First-principles data

Crystal; Symmetry; Case; Functional; Remark; Result
Ge2Al2Te5; P-3m1; ε_biax = -1.2% in the (0001) plane; rev-vdW-DF2; -; "lattice constant a 4.055 Å; lattice constant c 17.01 Å; density 5.739 g/cm³; mean distance to the nearest neighbour 2.848 Å; shortest distance from Te to its first shell of neighbours 2.719 Å; longest distance from Te to its first shell of neighbours 2.988 Å"
SrZnSi3; I4mm; -; PBE; -; bulk modulus 66 GPa
Ga2InBiO6; R3; strained +2.4% in shear between [1-100] and [0001]; PBEsol; doubtful; hole mass (harmonic mean over directions) 2.134 m_e
InLiNa2P2; P-4m2; -; HSE03; -; theoretical smallest direct gap 1.002 eV